Within HISS, a bismuth substitutional on silicon in beta-Si3N4 (net spin 1 μB at charge 0 and 0 μB at charge -1, in a metastable form at charge -1) (remark: one charge is never the lowest (negative U); such values missed their lab check) is found to have a vertical PL energy, conduction band electron captured by the defect at q = 0 of 2.36 eV, a vertical absorption energy for exciting an electron from the defect at charge -1 to the conduction band of 4.26 eV, a vertical emission energy for radiative capture of a hole by the defect in charge state -1 of 2.37 eV and a vertical photoionization energy for hole emission from charge state 0 of 4.26 eV.
A carbon substitutional on oxygen in monoclinic Ga2O3 (on the O site with 3 Ga neighbours at a mean 1.87 Å, net spin 0 μB at charge +2 and 1 μB at charge +1, in a metastable form at charge +2) was studied in HSE (remark: one charge is never the lowest (negative U); a lower electronic state was found; such energies were too low in their lab check), where its vertical PL energy, conduction band electron captured by the defect at q = +2 equals 1.14 eV and its vertical absorption energy for exciting an electron from the defect at charge +1 to the conduction band equals 4.18 eV.
Within HISS, a silicon vacancy next to a substitutional tin dopant in Si (net spin 1 μB at charge +1 and 2 μB at charge 0) (remark: it has rearranged away from the named sites; the spin is unsure; such values missed their lab check) is found to have a vertical PL energy, conduction band electron captured by the defect at q = +1 of 1.02 eV, a vertical absorption energy for exciting an electron from the defect at charge 0 to the conduction band of 1.21 eV, a vertical emission energy for radiative capture of a hole by the defect in charge state 0 of 0.21 eV and a vertical photoionization energy for hole emission from charge state +1 of 0.40 eV.
Ta on Si's site in 4H-SiC [P63mc] (on the quasi-cubic site of Si, net spin 0 μB at charge +1 and 1 μB at charge 0) was studied in r²SCAN (remark: such energies were too low in their lab check), where its vertical PL energy, conduction band electron captured by the defect at q = +1 equals 0.14 eV, its vertical absorption energy for exciting an electron from the defect at charge 0 to the conduction band equals 0.79 eV, its vertical emission energy for radiative capture of a hole by the defect in charge state 0 equals 1.82 eV and its vertical photoionization energy for hole emission from charge state +1 equals 2.47 eV.
Within HISS, an osmium substitutional on zirconium in monoclinic ZrO2 (net spin 1 μB at charge -1 and 0 μB at charge -2) (remark: the host also self-traps holes; such values missed their lab check) is found to have a vertical emission energy for radiative capture of a hole by the defect in charge state -2 of 4.00 eV.
A sulfur substitutional on oxygen in MgO (net spin 1 μB at charge +1 and 0 μB at charge 0) was studied in DD-r2SCAN (remark: such values missed their lab check), where its vertical PL energy, conduction band electron captured by the defect at q = +1 equals 5.99 eV, its vertical absorption energy for exciting an electron from the defect at charge 0 to the conduction band equals 8.16 eV, its vertical emission energy for radiative capture of a hole by the defect in charge state 0 equals 0.47 eV and its vertical photoionization energy for hole emission from charge state +1 equals 2.63 eV.
Vanadium (V, which isn't a vacancy) on Hf's site in monoclinic HfO2 [P21/c] (net spin 0 μB at charge +1 and 1 μB at charge 0) was studied in HISS (remark: the host also self-traps holes; such values missed their lab check), where its vertical emission energy for radiative capture of a hole by the defect in charge state 0 equals 0.49 eV and its vertical photoionization energy for hole emission from charge state +1 equals 2.96 eV.
Interstitial N in wurtzite GaN [P63mc] (net spin 1 μB at charge 0 and 0 μB at charge -1) was studied in HISS (remark: such values missed their lab check), where its vertical PL energy, conduction band electron captured by the defect at q = 0 equals 0.26 eV, its vertical absorption energy for exciting an electron from the defect at charge -1 to the conduction band equals 1.83 eV, its vertical emission energy for radiative capture of a hole by the defect in charge state -1 equals 2.23 eV and its vertical photoionization energy for hole emission from charge state 0 equals 3.79 eV.
Within HSE, a zinc substitutional on silicon in sinoite (Si2N2O) (net spin 2 μB at charge 0 and 1 μB at charge -1, in a metastable form at charge -1) (remark: such energies were too low in their lab check) is found to have a vertical PL energy, conduction band electron captured by the defect at q = 0 of 4.49 eV, a vertical absorption energy for exciting an electron from the defect at charge -1 to the conduction band of 6.14 eV, a vertical emission energy for radiative capture of a hole by the defect in charge state -1 of 0.45 eV and a vertical photoionization energy for hole emission from charge state 0 of 2.10 eV.
Ir on Si's site in α-quartz SiO2 [P3221] (net spin 0 μB at charge +1 and 1 μB at charge 0, in a metastable form at charge 0) was studied in HSE (remark: such energies were too low in their lab check), where its vertical PL energy, conduction band electron captured by the defect at q = +1 equals 3.82 eV, its vertical absorption energy for exciting an electron from the defect at charge 0 to the conduction band equals 6.56 eV, its vertical emission energy for radiative capture of a hole by the defect in charge state 0 equals 1.26 eV and its vertical photoionization energy for hole emission from charge state +1 equals 4.01 eV.
A platinum substitutional on hafnium in ordered Hf0.5Zr0.5O2 [No. 7] (net spin 1 μB at charge -1 and 0 μB at charge -2, in a metastable form at charge -2) was studied in HISS (remark: such values missed their lab check), where its vertical PL energy, conduction band electron captured by the defect at q = -1 equals 1.19 eV and its vertical absorption energy for exciting an electron from the defect at charge -2 to the conduction band equals 4.26 eV.
Within r²SCAN, C on N's site in wurtzite AlN [P63mc] (net spin 1 μB at charge 0 and 0 μB at charge -1) (remark: this level is far from its measurements; such energies were too low in their lab check) is found to have a vertical PL energy, conduction band electron captured by the defect at q = 0 of 2.92 eV, a vertical absorption energy for exciting an electron from the defect at charge -1 to the conduction band of 4.37 eV, a vertical emission energy for radiative capture of a hole by the defect in charge state -1 of 0.53 eV and a vertical photoionization energy for hole emission from charge state 0 of 1.99 eV.
Within DD-r2SCAN, a vacant oxygen site in HfSiO4 [No. 141] (net spin 1 μB at charge +1 and 0 μB at charge 0) (remark: one charge is never the lowest (negative U); such values missed their lab check) is found to have a vertical PL energy, conduction band electron captured by the defect at q = +1 of 3.14 eV, a vertical absorption energy for exciting an electron from the defect at charge 0 to the conduction band of 6.16 eV, a vertical emission energy for radiative capture of a hole by the defect in charge state 0 of 2.42 eV and a vertical photoionization energy for hole emission from charge state +1 of 5.44 eV.
Within HISS, a hydrogen interstitial defect next to a vacant zinc site in InGaZnO4 [No. 10] (with its cations ordered, net spin 1 μB at charge +2 and 0 μB at charge +1) (remark: such values missed their lab check) is found to have a vertical PL energy, conduction band electron captured by the defect at q = +2 of 1.80 eV and a vertical photoionization energy for hole emission from charge state +2 of 2.24 eV.